Crystal; System; Functional; Remark; ¹¹⁵In Fermi contact hyperfine coupling [MHz]; A_min(¹¹⁵In) (hyperfine principal value of smallest magnitude) [MHz]; ¹¹⁵In hyperfine coupling tensor principal component (intermediate in magnitude) [MHz]; Principal hyperfine parameter A_ii of ¹¹⁵In (largest in magnitude) [MHz]
a-In-Zn-O (cation ratio In:Zn = 2:1); "In atom (neighbours O at 2.17, 2.17, 2.21, 2.21, 2.32 and 2.33 Å; H at 2.30 Å; nearest metal Zn at 3.21 Å; 2.3 Å from the defect) at interstitial H (charge 0; as H on metal; nearest metals Zn at 1.7 Å, In at 2.3 Å, Zn at 2.4 Å, Zn at 2.6 Å and In at 3.2 Å)"; DFT-r2SCAN; "a learned potential made the glass; the structure isn't a minimum in HSE06; this method's Ga and In couplings were 30 to 70% too small in two measured radicals; the isotropic part lacks core polarization; this form is never the stable one in HSE06"; -100; -91.0; -104; -105